With r2SCAN+rVV10, we obtain for Ca4SbNSe (Cmcm, no. 63) a nearest-neighbour Ca–N distance of 2.35 Å, a nearest-neighbour Ca–Sb distance of 3.08 Å and a nearest-neighbour Ca–Se distance of 3.11 Å. With r2SCAN, we obtain for Ba2PbAmO6 (P-1, no. 2) an electron band mass of 0.65 m_0. Calculations on BaCaLa2Ir (P4/mmm, no. 123) with r2SCAN yield an electric field gradient Vzz at Ba of 1.82 ×10²¹ V/m², an EFG asymmetry parameter η at the Ba site of 0.00, a Ba quadrupolar coupling constant CQ (absolute value) of 10.4 MHz, a max. NQR freq. (Ba) of 5.20 MHz, an electric field gradient Vzz at Ca of -6.65 ×10²¹ V/m² and an EFG asymmetry parameter η at the Ca site of 0.00. Calculations on Ho(OH)2Cl (P21/m) with r2SCAN+rVV10 shifted to the HSE06 gap yield a long-wavelength index of refraction of 1.81, an optical dielectric constant of 3.27, a refractive index at a wavelength of 589 nm of 1.83, a birefringence in the long-wavelength limit of 0.062, a birefringence at 589 nm of 0.064 and an Abbe number (νd) of 55. With r2SCAN, we obtain for SrCu2Sn2 (C2/m) a Cu quadrupolar coupling constant CQ (absolute value) of 13.9 MHz, a max. NQR freq. (Cu) of 7.13 MHz, an electric field gradient Vzz at Sn of -20.4 ×10²¹ V/m² and an EFG asymmetry parameter η at the Sn site of 0.91. With r2SCAN+rVV10, we obtain for Sr2Pd3Bi4 (Fmmm) a color coordinate L* of 75, a colour parameter a* of 2, a colour coordinate b* of -1 and a C* (CIELAB color) of 2. With r2SCAN, we obtain for CaZnGa (P6_3/mmc, no. 194) a real permittivity ε′ at 633 nm of -8.8 and an ε″(633 nm) of 21. Calculations on Ta2VSb (Ama2, no. 40) with r2SCAN yield an ε2^inter(3 eV) of 19 and an ε2^inter(5 eV) of 12. Calculations on ordered spinel Li2NiMn3O8 with r2SCAN+U yield a G-modulus of 74.6 GPa, a Young's modulus (Y) of 190 GPa, a transverse contraction ratio of 0.27, a mass density of 4.45 g/cm^3, an inverse volume compressibility of 138 GPa and an AU of 0.36. With HSE06, we obtain for ordered Ba0.5Ca0.5I2 (P2/m, no. 10) a computed VBM–CBM gap of 4.21 eV. Calculations on K3Ce2ScSe6 (C2/m, no. 12) with r2SCAN+rVV10 yield an electron DOS mass mde of 1.8 m_0, a CB effective density of states at room temperature of 5.9e+19 cm^-3, a CB1–CB2 separation within the CBM spin channel of 0.09 eV, a valence-band density-of-states effective mass of 33 m_0, a valence band effective density of states Nv at room temperature of 4.8e+21 cm^-3 and an E(VB) − E(VB−1) in the spin channel of the valence-band maximum of 1.49 eV. With r2SCAN, we obtain for the 99Ru Mössbauer spectrum of Y3Ru2Pd (P4/mmm, no. 123) a chemical isomer shift of Ru relative to ruthenium metal of -0.18 mm/s, a quadrupolar coupling constant at the Ru nucleus of 0.12 mm/s, an electric field gradient Vzz at Ru of 1.49 ×10²¹ V/m² and an EFG asymmetry parameter η at the Ru site of 0.00. Calculations on KGeVSe3 (P2_1/m, no. 11) with r2SCAN+rVV10 yield an enthalpy of formation of -0.90 eV/atom. With r2SCAN, we obtain for TmAuSn (F-43m, no. 216) (remark: 4f levels left out) an energy above the hull (EAH) of 0.0 meV per atom, a mass density of 11.1 g/cm^3 and a formation energy per atom including spin-orbit coupling of -0.960 eV/atom. With HSE06, we obtain for LiPm2OsO6 (P2_1/c, no. 14) (remark: 4f levels left out) a computed VBM–CBM gap of 2.42 eV. With r2SCAN with spin–orbit coupling, we obtain for SrCaAuP (F-43m, no. 216) an Eg (r2SCAN+SOC) of 0.63 eV. With r2SCAN, we obtain for CaY6S8 (Fm-3m, no. 225) a color coordinate L* of 49, a colour parameter a* of 43, a colour coordinate b* of 39 and a C* (CIELAB color) of 58. Calculations on BiPtF7 (P2_1/c, no. 14) with r2SCAN yield an energy separation between the two highest valence bands of 0.00 eV. Calculations on Ba2CeCdS5 (Cmc21) with r2SCAN yield a r2SCAN gap without SOC of 1.04 eV. With HSE06, we obtain for Sr9Co2Mn5O21 (C2/c, no. 15) a largest absolute integrated magnetization in any Co atomic sphere of 2.61 μ_B and a largest absolute integrated magnetization in any Mn atomic sphere of 2.57 μ_B. Calculations on CaCr3O(PO4)3 (P2_1/m, no. 11) with r2SCAN+U yield a slope of Eg versus pressure of -11.4 meV/GPa, a computed dE_g/d ln V of 1.23 eV, a computed change in the smallest direct energy gap per unit volumetric strain of 1.28 eV, a log-log slope of magnetic moment versus volume of 0.09 and an inverse volume compressibility of 107 GPa. With r2SCAN, we obtain for Cu2CdSiSe4 (Pmn21) a slope of Eg versus pressure of 60.4 meV/GPa, a computed dE_g/d ln V of -3.99 eV, a computed change in the smallest direct energy gap per unit volumetric strain of -3.99 eV and an inverse volume compressibility of 66.2 GPa. Calculations on Y2Mg (Pnma, no. 62) with r2SCAN yield a 4d-projected electron count per Y site in the occupied bands of 2.3 and a mean energy of the filled yttrium 4d states measured from the Fermi level of -0.93 eV. With r2SCAN+rVV10, we obtain for KCdPdCl6 (C2, no. 5) a cell volume per atom of 27.5 A^3/atom.